Computed values

Calculations on HgCd2F6 [P-3m1] with r²SCAN+rVV10 (remark: or more) yield a hole mass in the heaviest direction of 50 mₑ.
With r²SCAN+rVV10, we obtain for Tl2SnCl4F2 [C2/m] a hole mass in the heaviest direction of 1.23 mₑ, a holes' distance to the next band at their edge of 0.14 eV, an electrons' least distance to the next band, among the states near their edge of 2.68 eV and a holes' least distance to the next band, among the states near their edge of 0.10 eV.
Calculations on ZrSnO4 [P2/c] with r²SCAN+rVV10 yield a hole mass in the heaviest direction of 3.87 mₑ, a holes' distance to the next band at their edge of 0.22 eV, an electrons' least distance to the next band, among the states near their edge of 0.32 eV and a holes' least distance to the next band, among the states near their edge of 0.00 eV.
Calculations on magnesium metastannate [R3c] with r²SCAN+rVV10 yield a hole mass in the heaviest direction of 3.03 mₑ, a holes' distance to the next band at their edge of 0.19 eV, an electrons' least distance to the next band, among the states near their edge of 3.81 eV and a holes' least distance to the next band, among the states near their edge of 0.00 eV.